1. MgCdW₂O₈ (P2): PBEsol CBM effective mass 2.35 m0
2. Li₂PbZrSe₄ (Pmm2): PBEsol (remark: doubtful: the gap is so narrow that the bands may be inverted) CBM effective mass 0.59 m0
3. CdSO₄ (I4̄): TPSS CBM effective mass 0.70 m0
4. Ge₄SSe₃ (Pm), under uniaxial strain of +1% in the [001] direction, other dimensions fixed: GLLB-SC CBM effective mass 0.28 m0
5. WMo3S3Te5 (Pm): vdW-DF CBM effective mass 0.74 m0
6. Li₄NCl (R3̄m), (0001) in-plane biaxial strain of -3%: WC CBM effective mass 0.41 m0
7. H₂SeO₃ (P1), pressure: 4 GPa: r2SCAN+D3(BJ) CBM effective mass 0.97 m0
8. BaSnN2C2S2Cl2 (Pm), +1.6% biaxial strain in the (001) plane, other dimensions held: PBEsol CBM effective mass 0.94 m0
9. HfSnS₄ (P3m1): rev-vdW-DF2 CBM effective mass 0.56 m0
10. In3GaSe4 (Cm): PBE+D3(BJ) CBM effective mass 0.07 m0
11. ZnSiO₃ (Cm): r2SCAN CBM effective mass 0.35 m0
12. In₂AlGaO₆ (R3): PBE CBM effective mass 0.22 m0